Calculated properties

r2SCAN+rVV10 run on α-cristobalite SiO2(101) surface with 4.9 single silanol groups per nm², band of the O-H stretch of weakly hydrogen-bonded OH bonded to Si (the higher in wavenumber of 2 such; 3 modes per cell) at the reacting site before the step O-HfCl3* + Me2NNH2 → O-HfCl2(NHNMe2)* + HCl (earlier: HfCl4 binds at O-H and loses Cl as HCl), computational cell 1.6 nm² in area (remark: such values missed their lab check in r2SCAN+rVV10) finished: harmonic wave number of the lowest-energy mode in the band = 3761 1/cm, ω_harm (highest mode of the band) = 3783 1/cm